Calculated properties

Q: What does DFT-r2SCAN give for LiMgIr$_4$Sn$_4$ in Pmm2 (+0.75% (001) biaxial strain) (remark: doubtful)?
A: The total energy per atom referenced to zero strain is 1.016 meV/atom.

Task: estimate the DFT-r2SCAN result for CrZn$_3$Se$_4$ in P$\bar{4}$3m (AFM, alternating (110) planes).
Answer: N(E) within ~0.4 eV of E$_F$ 0.498 states/eV per atom and maximum site-projected spin moment 3.631 μB

Q: What does PBE0-1/3 give for ordered Sn$_{0.25}$Ge$_{0.5}$Si$_{0.25}$Te$_2$ in P$\bar{4}$?
A: The strong optical absorption onset E$_{onset}$ at 10 μm⁻¹ is 2.459 eV, the spectral reflectance at 589 nm is 33.10 %, the refractive index at 589 nm is 3.706, the extinction coefficient κ (λ = 589 nm) is 0.111, the refractive index at 193 nm is 1.913 and the extinction coefficient κ (λ = 193 nm) is 2.442.

Task: estimate the DFT-HSE06 result for CsInAs in C2/m.
Answer: calculated band gap 0.98 eV

Task: estimate the WC result for CoNi$_2$Zn in P4/mmm.
Answer: orbital magnetic moment of the most magnetic element 0.095 μB

Q: What does r2SCAN+rVV10 give for Ge$_2$MnTe$_4$ in R$\bar{3}$m (+1% (0001) biaxial strain)?
A: The N(E) within ~0.2 eV of E$_F$ is 0.417 states/eV per atom, the spin polarization near E$_F$ is 58.47 %, the maximum site-projected spin moment is 3.913 μB and the ⟨σ$_∥$⟩ (tension positive) is 0.917 GPa.

Q: What does TM give for barium chromate (BaCrO$_4$) in I4$_1$/a?
A: The harmonic mean of the directional hole effective masses is 2.459 mₑ.

Task: estimate the DFT-r2SCAN result for CoAg$_6$Al in P4/mmm (+1.5% (001) biaxial strain).
Answer: N(E) within ~0.4 eV of E$_F$ 0.330 states/eV per atom and maximum site-projected spin moment 1.991 μB